Calculated properties

r2SCAN meta-GGA predicts that TaO2F (P4/mmm) has a D_calc of 6.45 g/cm^3, a decomposition energy ΔEd (compound minus competing phases) of 32 meV atom⁻¹ and a cohesion energy of 6.88 eV atom⁻¹. r2SCAN+rVV10 predicts that cubic Y4GaSe8 (F-43m, #216) has a D_calc of 4.77 g/cm^3, a decomposition energy ΔEd (compound minus competing phases) of 168 meV atom⁻¹, a cohesion energy of 4.89 eV atom⁻¹ and a total DOS at the Fermi energy of 0.57 per eV per atom.